Calculated properties

Within PBE, unrelaxed, Mn3SSe2 [Cmcm, #63] is found to have an average altermagnetic spin splitting (PBE) of 0.216 eV, a PBE maximum altermagnetic splitting ΔE_max of 0.85 eV and a maximum local magnetic moment (PBE) of 4.04 μB.

Within PBE, unrelaxed, ferric antimonate (FeSbO4) [I41md, #109] is found to have an average altermagnetic spin splitting (PBE) of 0.198 eV, a PBE maximum altermagnetic splitting ΔE_max of 0.88 eV and a maximum local magnetic moment (PBE) of 3.63 μB.